DFT results

Q: What does DFT-r2SCAN give for the (10-10) surface of Y3PdIn2Al3 [P-62m] (12.3 Å film)?
A: The work function φ is 3.51 eV.

Q: What does DFT-PBEsol give for the (10-10) facet of Mo1 Ta5 [P-3m1] (film thickness 8.0 Å)?
A: The work function φ is 3.94 eV.

Q: What does DFT-HSE06 give for the (100) facet of Pt2 Sn1 [I4/mmm] (film thickness 9.8 Å)?
A: The work function φ is 4.83 eV.

Task: estimate the WC result for the (100) facet of Ga2 Ni5 Pt2 [C2/m] (film thickness 10.5 Å).
Answer: work function φ 4.25 eV

Task: estimate the r2SCAN+SOC result for the (110) facet of Ga1 Rh1 Ru1 Zr1 [F-43m] (film thickness 6.6 Å).
Answer: work function φ 4.20 eV

Q: What does r2SCAN+SOC give for the (11-20) facet of Al1 Ga2 Pt2 [P-3m1] (film thickness 12.7 Å)?
A: The work function φ is 4.86 eV.

Q: What does DFT-r2SCAN give for the (100) facet of Ca1 Ga3 Zn1 [I-4m2] (film thickness 4.2 Å)?
A: The work function φ is 3.83 eV.

Task: estimate the rVV10 result for a two-dimensional crystal of S1 Se7 Sn3 V1 [Pm] (thickness of 2 layers).
Answer: work function φ 5.68 eV

Task: estimate the DFT-r2SCAN result for the (110) surface of TiSe [Pnma] (6.0 Å film).
Answer: work function φ 3.87 eV

Task: estimate the rev-vdW-DF2 result for a thin (110)-oriented layer of In4 Ti5 (thickness: approx. 7 Å).
Answer: work function φ 4.47 eV

Q: What does DFT-HSE06 give for the (110) facet of Au2 Ba1 Ca2 [Cmc2_1] (film thickness 8.3 Å)?
A: The work function φ is 2.51 eV.

Q: What does r2SCAN+SOC give for the (100) surface of Zr2WGe2 [P4/mbm] (13.6 Å film)?
A: The work function φ is 3.96 eV.

Q: What does SOGGA give for the (110) facet of Co2 Cu1 Pt2 [Imm2] (film thickness 6.4 Å)?
A: The work function φ is 5.28 eV.

Q: What does HISS give for the (100) facet of Al2 Ga2 Mg1 [I4/mmm] (film thickness 8.2 Å)?
A: The work function φ is 4.41 eV.

Task: estimate the DFT-PBEsol result for the (100) facet of La2 Ni2 Zn1 [Immm] (film thickness 6.5 Å).
Answer: work function φ 2.92 eV

Task: estimate the DFT-PBEsol result for the (0001) facet of Ni3Sn-type UPt3 (film thickness 7.4 Å).
Answer: work function φ 4.48 eV

Task: estimate the DFT-HSE06 result for the (010) surface of YAu6Al [C2/m] (4.3 Å film).
Answer: work function φ 4.59 eV

Task: estimate the DFT-HSE06 result for the (10-10) facet of Bi2 La6 Zn1 [P-62m] (film thickness 22.4 Å).
Answer: work function φ 2.72 eV

Q: What does WC give for the (100) facet of Ni2 Si2 Zr1 [P4/nmm] (film thickness 7.6 Å)?
A: The work function φ is 4.40 eV.

Task: estimate the DFT-HSE06 result for the (11-20) facet of Al1 C1 Cr1 Ta1 [P-6m2] (film thickness 6.0 Å).
Answer: work function φ 3.82 eV

Q: What does DFT-PBEsol give for the (100) facet of Pt1 Rh2 [I4/mmm] (film thickness 9.5 Å)?
A: The work function φ is 4.92 eV.

Q: What does DFT-HSE06 give for a thin (001)-oriented layer of Ag3 Au4 In2 (thickness ≈ 8 Å, indices referred to the ordered cell)?
A: The work function φ is 4.27 eV.

Q: What does DFT-HSE06 give for the (110) facet of Co1 Pt2 [I4/mmm] (film thickness 7.6 Å)?
A: The work function φ is 4.95 eV.

Q: What does DFT-PBEsol give for the (101) facet of Al1 Ta1 [I4_1/amd] (film thickness 10.7 Å)?
A: The work function φ is 4.36 eV.

Task: estimate the v2-sregTM result for the (001) facet of θ-CuGa2 (film thickness 17.3 Å).
Answer: work function φ 4.79 eV

Task: estimate the DFT (LDA) result for a thin (100)-oriented layer of Cu1 Pd2 Zr1 (thickness ≈ 8 Å, indexed as {110} in the underlying tetragonal cell).
Answer: work function φ 4.13 eV

Task: estimate the DFT-PBEsol result for the (010) facet of Au2 Pd1 Sn4 [C2/m] (film thickness 6.3 Å).
Answer: work function φ 4.41 eV

Q: What does DFT-r2SCAN give for the (110) facet of Pd1 Zn5 [Amm2] (film thickness 3.5 Å)?
A: The work function φ is 4.31 eV.

Q: What does HSE03 give for the (010) facet of Co1 Ni1 [Pnma] (film thickness 7.9 Å)?
A: The work function φ is 4.27 eV.

Task: estimate the DFT-r2SCAN result for the (100) facet of Ag8 Sb1 [I4/mmm] (film thickness 13.0 Å).
Answer: work function φ 4.08 eV

Task: estimate the DFT-HSE06 result for the (100) facet of In1 N1 Ti3 [C2/m] (film thickness 17.7 Å).
Answer: work function φ 3.90 eV

Q: What does DFT-PBEsol give for the (100) surface of AgPS [Pnma] (11.8 Å film)?
A: The work function φ is 4.58 eV.